DFT results

optB88-vdW//rev-vdW-DF2 predicts that the surface reaction SiH3Cl* → SiH3* + Cl* on the Si-terminated PtSi(011) surface (axes b < a < c) (remark: the same calculation in rev-vdW-DF2 missed its lab check) has an E_TS − E_IS, with the adsorbed reactant as initial state of 0.51 eV and a transition-state energy referenced to the vapor-phase reactant of 0.11 eV.

RPBE//rev-vdW-DF2 gives the reaction cyclo[CH(SiCl)CHCHCHCH]* → cyclo[CH(Si)CHCHCHCH]* + Cl* on Ni/Si-terminated NiSi(111) an E_TS − E_IS, with the adsorbed reactant as initial state of 0.44 eV.

optB88-vdW//rev-vdW-DF2 gives the reaction Ru(acac)2(CO)2* → Ru(CH3C(O)CHC(CH2)O)(acac)(CO)2* + H* on Ru(0001) (acac: acetylacetonate) (remark: the same calculation in rev-vdW-DF2 missed its lab check) an E_TS − E_IS, with the adsorbed reactant as initial state of 0.07 eV and a transition-state energy referenced to the vapor-phase reactant of -2.69 eV.

optB88-vdW//rev-vdW-DF2 gives the reaction Hacac* → acac* + H* on Al-terminated RuAl(100) (Hacac: acetylacetone (enol), acac: acetylacetonate) (remark: the same calculation in rev-vdW-DF2 missed its lab check) an E_TS − E_IS, with the adsorbed reactant as initial state of 1.20 eV and a transition-state energy referenced to the vapor-phase reactant of -1.58 eV.